HSE06 ΔSCF on r2SCAN geometries gives an In atom (with a share of the trapped electrons; neighbours O at 2.05, 2.14 and 2.18 Å; nearest metal In at 2.93 Å; 2.65 Å from the defect) at an O vacancy holding one H (charge -1; as H on metal; the missing O was bonded to 3 In and 1 Ga; nearest metals Ga at 2.0 Å, In at 2.2 Å, In at 2.3 Å, In at 2.7 Å and In at 3.0 Å) in underdense amorphous InGaZnO₄ of density 5.53 g/cm³ (remark: not checked against measurements; a learned potential made the glass; metals trap two of the electrons, and in HSE06 such forms are almost never as stable as charge +1; without the cell's charged background, about 0.2 eV higher per unit of positive charge) a ΔEB(In 3d) with respect to the pristine-film In average of -0.25 eV.